Simulation summary

crystal, symmetry, system, functional, net magnetization [μ_B/atom]
AgBa₂Fe₂N₃, #9, -, DFT (PBEsol), 0.0
Ni₃Co₂, #65, -, hybrid DFT (HSE06), 1.3
Co₅PdCu₂, #160, -, DFT (r2SCAN), 1.2
Pd₆MnNiS₈, #10, -, DFT (PBEsol), 0.2
Li2ReCl6, P-31m, on the lattice of Li2ReBr6, hybrid DFT (HSE06), 0.3
C₇H₇Cl₂CuN₇, #2, -, rVV10, 0.0
Co2InAg3Cu4, Amm2, -, DFT (PBEsol), 0.3
Li₃CuCl₆, #146, -, BEEF-vdW, 0.2
MnSn₆, #63, -, TM, 0.5
BaLaRu₂O₆, #123, -, PBEsol+SOC, 0.2
CuHgF₅, #12, -, MS1, 0.2
MnPd₂, #12, -, optPBE-vdW, 0.0